Computed values

| Compound | Space group | Case | Theory | Atomic volume [Å³ per atom] |
|---|---|---|---|---|
| Al5P2As3 | I-4m2 | at 3 GPa | r²SCAN | 21.2 |
| Lu2AsBi | R-3m | - | HSE06 | 26.4 |